Calculated properties

lithium indium molybdate (LiInMo₂O₈) (space group C2/c, no. 15), at 300 K by r2SCAN -> ω at 50% κph accumulation (100 nm grains) 80 cm-1, ω at 90% κph accumulation (100 nm grains) 314 cm-1
BaLaZrN₃ (space group P2₁/m, no. 11), at 300 K by r2SCAN -> κL along a in a single 100 nm grain 3.0 W/m·K, b-axis lattice thermal conductivity of a single 100 nm grain 3.5 W/m·K, intragrain lattice thermal conductivity along c for a grain size of 100 nm 2.5 W/m·K
GaAl3Sb4 (space group P-43m) by r2SCAN+rVV10 -> direction-averaged coefficient of linear thermal expansion (CLTE) at room temperature 5.0 ×10⁻⁶ K⁻¹, average linear thermal expansion coefficient between 300 and 1000 K 5.5 ×10⁻⁶ K⁻¹, mean linear CTE at room temperature (full QHA) 5.1 ×10⁻⁶ K⁻¹, Gruneisen constant at room temperature 0.64, thermal pressure coefficient at room temperature 0.83 MPa/K, ΔVZP/V_static 0.37 % of volume
LaZrSbO6 (space group P312), at 600 K by r2SCAN -> third-order force as a percentage of the second-order force for classical thermal displacements 20, 4ph percentage of the scattering rate of heat-carrying modes 9, coherences' conductivity κC as a percentage of total lattice thermal conductivity 13
Cu₂WTe₄ (space group P-42m, no. 111) by r2SCAN+rVV10 and r2SCAN (remark: signs depend on the cell's orientation) -> piezo coefficient d14 2.2 pC/N, piezo coefficient d36 6.7 pC/N
BaCa₃Ge₂ (space group Pmc2₁, no. 26) by r2SCAN -> vibrational Helmholtz free energy at 50 K 22 meV/atom, vibrational Helmholtz free energy at 100 K 17 meV/atom, vibrational Helmholtz free energy at 200 K -9 meV/atom, vibrational Helmholtz free energy at 298 K -45 meV/atom, vibrational Helmholtz free energy at 600 K -201 meV/atom, vibrational Helmholtz free energy at 1000 K -468 meV/atom
MnHf(AsO₄)₂ (space group I-4m2, no. 119) by r2SCAN+U and HSE06 -> highest electromechanical coupling k² in the thickness-shear mode 2.0 %, largest effective transverse piezoelectric coefficient of a clamped film 0.48 C m⁻², maximum energy harvesting figure of merit 2.3 GPa
beta-HfB₂O₅ by r2SCAN -> Hf phonon band center 163 cm-1, B phonon band center 860 cm-1, O phonon band center 585 cm-1